compound  system  functional  remark  co-adsorption energy of both molecules before reaction (negative if bound) [eV]
amorphous SiO2 with 4.1 OH per nm²  etch step (*O)SiF3 + HF(g) + NH3(g) → *OH + NH3(g) + SiF4(g) (HF breaking the last Si-O back bond, with NH3 as the proton's relay; once the site has reacted with 1 HF), at a site where one Si atom starts bonded to F at 1.56, F at 1.57, F at 1.57, O at 1.59 Å, 1.45 nm² cell  RPBE//r2SCAN+rVV10  not checked against measurements; a proton is already shared or passed in the adsorbed state; one patch of a glass that a learned potential made; one site of one small amorphous model; the surface is metastable, as it has a lower form  -1.05